r2SCAN on HSE06 geometries run on tetragonal rutile tin dioxide, point defect Zn_{Sn}, charge 0, spin 1, about C2v symmetry, nucleus: Sn with 6 O at 2.01 to 2.14 Å, 2.14 Å from the atom with the most spin, mean of 2 alike (remark: a lower, rearranged state exists; the isotropic part lacks core polarization) finished: ¹¹⁹Sn isotropic hyperfine parameter = 82.1 MHz, axial component b of the tin-119 hyperfine tensor (A∥ = A_iso + 2b) = 2.74 MHz